First-principles data

CrF4Rb in P4/mmm
functional: r²SCAN
magnetisation μ0M in r2SCAN: 0.00 T

KLiOs2O6 in P63/mmc
functional: r²SCAN
magnetisation μ0M in r2SCAN: 0.00 T

Fe2Ta in P63/mmc
functional: r²SCAN
magnetisation μ0M in r2SCAN: 1.24 T
self-consistent anisotropy field in r2SCAN: 1.1 T
self-consistent bound on the energy product in r2SCAN: 306 kJ/m³
self-consistent magnetic hardness κ in r2SCAN: 0.68

Mn4O5Pb in R-3m
functional: r²SCAN
magnetisation μ0M in r2SCAN: 0.00 T

CrPaTcO6 in P312
functional: r²SCAN
magnetisation μ0M in r2SCAN: 0.00 T

AcCrO4Sr in I4mm
functional: r²SCAN
magnetisation μ0M in r2SCAN: 0.00 T

Ca3FeIrO6 in R-3c
functional: r²SCAN
magnetisation μ0M in r2SCAN: 0.00 T